{"formula": "Ni2IrLa", "sg": "R3m, #160", "case": "substitutional manganese impurity at the iridium site, 1 in 8", "xc": "DFT-PBEsol", "density of states within about 0.4 eV of the Fermi level [states/eV per atom]": 0.863, "spin polarisation near the Fermi level [%]": -1.00, "net spin moment of the cell [μB]": 2.375, "largest spin moment on one atom [μB]": 2.504}
{"formula": "MoW4Nb2Ta", "sg": "Pmmm, #47", "case": "neutral tantalum monovacancy, 32-atom cell", "xc": "DFT (r2SCAN)", "density of states within about 0.4 eV of the Fermi level [states/eV per atom]": 0.595}
{"formula": "AlNiTa4", "sg": "P4/mcc, #124", "case": "neutral tantalum monovacancy, 24-atom cell", "xc": "DFT-PBEsol", "remark": "doubtful: the average over energy may be far from the value at the Fermi level itself, and can even change the other way", "density of states within about 0.4 eV of the Fermi level [states/eV per atom]": 0.816}
{"formula": "hcp cadmium", "sg": "P6_3/mmc, #194", "case": "neutral hydrogen in an interstitial position, 36-atom cell", "xc": "DFT (LDA)", "density of states within about 0.4 eV of the Fermi level [states/eV per atom]": 0.278}
{"formula": "Pt3La3Ge", "sg": "P-1, #2", "xc": "DFT (r2SCAN)", "density of states within about 0.4 eV of the Fermi level [states/eV per atom]": 0.709}
{"formula": "Al2ZnMgIr4", "sg": "I4/mmm, #139", "xc": "DFT (r2SCAN)", "density of states within about 0.4 eV of the Fermi level [states/eV per atom]": 0.320, "shear modulus (Hill average) [GPa]": 121.4, "Young's modulus (Hill average) [GPa]": 308.2, "energy of mixing from Ir2ZnAl and Ir2MgAl in the P4/mmm structure [meV/atom]": -4.964, "Poisson's ratio (Hill average)": 0.269, "longitudinal speed of sound in a polycrystal [km/s]": 5.275}
{"formula": "TiMn2Se4", "sg": "P1, #1", "case": "substitutional antimony impurity at the selenium site (next to 3 Mn and 1 Ti), 1 in 20", "xc": "DFT-PBEsol", "density of states within about 0.4 eV of the Fermi level [states/eV per atom]": 0.635, "spin polarisation near the Fermi level [%]": -17.40, "net spin moment of the cell [μB]": 30.13, "largest spin moment on one atom [μB]": 3.594}
{"formula": "A15 SnTa3", "case": "substitutional antimony impurity at the tantalum site, 1 in 24", "xc": "v2-sregTM", "density of states within about 0.4 eV of the Fermi level [states/eV per atom]": 0.780}
{"formula": "AlCo2Si2", "sg": "P-3m1, #164", "case": "substitutional molybdenum impurity at the cobalt site, 8.33% Mo", "xc": "mTASK", "density of states within about 0.4 eV of the Fermi level [states/eV per atom]": 0.343}
{"formula": "PdPt7Ge2Si6", "sg": "Pm, #6", "case": "neutral platinum monovacancy (site 2 of 7), 32-atom cell", "xc": "DFT-PBEsol", "density of states within about 0.4 eV of the Fermi level [states/eV per atom]": 0.258}
{"formula": "Zr7Hf2", "sg": "P-62m, #189", "case": "substitutional tantalum impurity at the zirconium site (11-fold site), 1 in 21", "xc": "hybrid DFT (HSE06)", "density of states within about 0.4 eV of the Fermi level [states/eV per atom]": 0.847}
{"formula": "AlZr4N3", "sg": "P6_3/mmc, #194", "xc": "hybrid DFT (HSE06)", "density of states within about 0.4 eV of the Fermi level [states/eV per atom]": 0.214}
{"formula": "Ni2YGeP", "sg": "I4mm, #107", "case": "neutral phosphorus interstitial, 25-atom cell", "xc": "DFT (LDA)", "density of states within about 0.4 eV of the Fermi level [states/eV per atom]": 0.420}
{"formula": "WNbSi2C4", "sg": "P3m1, #156", "case": "neutral tungsten monovacancy, 32-atom cell", "xc": "AM05", "density of states within about 0.4 eV of the Fermi level [states/eV per atom]": 0.300}
{"formula": "Sn3TaS8", "sg": "P-3m1, #164", "case": "substitutional selenium impurity at the sulfur site (site 4 of 4), 1 in 24", "xc": "r2SCAN+D3(BJ)", "density of states within about 0.4 eV of the Fermi level [states/eV per atom]": 0.176}
{"formula": "FeMn", "sg": "P-6m2, #187", "case": "substitutional chromium impurity at the iron site, 1 in 18", "xc": "BEEF-vdW", "density of states within about 0.4 eV of the Fermi level [states/eV per atom]": 1.317}